Computed values

Formula  System  Functional  Remark  Result
α-cristobalite SiO2(101) surface with 4.9 single silanol groups per nm²  C atom (in C2H5Cl3Ta; bonded to 2 H, C and Ta) of the adsorbed product of the step O-TaCl4* + BEt3 → O-TaEtCl3* + BEt2Cl (earlier: TaCl5 binds at O-H and loses Cl as HCl), coverage 0.61 × 10¹⁴ cm⁻²  r²SCAN ΔSCF on r²SCAN+rVV10 geometries  not checked against measurements; the product may have lower forms  core-level C 1s binding-energy shift (relative to C bonded to 3 H and C in gaseous BEt3) -0.60 eV; initial-state part of the C 1s shift (relative to C bonded to 3 H and C in gaseous BEt3) 0.90 eV; final-state (screening) part of the C 1s shift (relative to C bonded to 3 H and C in gaseous BEt3) -1.50 eV
hydroxylated monoclinic HfO2(-111), with 2.3 terminal OH and 2.3 bridging OH per nm²  C atom (in C9H24HfN3O3; bonded to 3 H and N; one of 3 alike) of the adsorbed product of the step O-Hf(NEtMe)3* + O3 → O-Hf(NEtMe)2(NMeCHMe-OOOH)* (earlier: Hf(NEtMe)4 binds at O-H and loses NEtMe as HNEtMe), coverage 0.76 per nm²  HSE06 ΔSCF on r²SCAN+rVV10 geometries  not checked against measurements; the product may have lower forms  core-level C 1s binding-energy shift (relative to C bonded to 3 H and N in gaseous Hf(NEtMe)4) 0.08 eV